DFT results

We ran PBEsol on the neutral Al vacancy (site 2 of 4) in Al₂BP₃ (Cm) (72-atom cell, from the pure elements) (remark: doubtful) and found that its E_form is 3.54 eV.